First-principles data

Pnnm CaBr2(110) on P2/c InNbO4(110) / r2SCAN+rVV10 with HSE06 band edges / VBO (CaBr2 − InNbO4): 1.47 eV / CBO (CaBr2 − InNbO4): 2.49 eV
Fm-3m MgO(100) on I4/mmm SnF4(001) / r2SCAN+rVV10 with HSE06 band edges / VBO (MgO − SnF4): 4.58 eV / CBO (MgO − SnF4): 5.73 eV
hexagonal MgMoN2 (0001)/orthorhombic BiNbO4 (010) heterojunction / r2SCAN+rVV10 with HSE06 band edges / VBO (MgMoN2 − BiNbO4): 3.81 eV / CBO (MgMoN2 − BiNbO4): 0.952 eV
R-3m B6P(01-12) on I-42d CuGaS2(101) / r2SCAN+rVV10 with HSE06 band edges / VBO (B6P − CuGaS2): -0.590 eV / CBO (B6P − CuGaS2): 0.429 eV
hexagonal MoTe2 (0001)/trigonal CaZn2P2 (0001) heterojunction / r2SCAN+rVV10 with HSE06 band edges / VBO (MoTe2 − CaZn2P2): -0.575 eV / CBO (MoTe2 − CaZn2P2): -0.863 eV
monoclinic MnPS3 (001)/orthorhombic KCuO2 (110) heterojunction / r2SCAN+rVV10 with HSE06 band edges / VBO (MnPS3 − KCuO2): -1.11 eV / CBO (MnPS3 − KCuO2): -1.06 eV
cubic SrTe (100)/hexagonal MnTe (10-10) heterojunction / r2SCAN+rVV10 with HSE06 band edges / VBO (SrTe − MnTe): 0.482 eV / CBO (SrTe − MnTe): 1.61 eV
trigonal HfSe2 (0001)/tetragonal SnO2 (100) heterojunction / r2SCAN+rVV10 with HSE06 band edges / VBO (HfSe2 − SnO2): 2.87 eV / CBO (HfSe2 − SnO2): 1.01 eV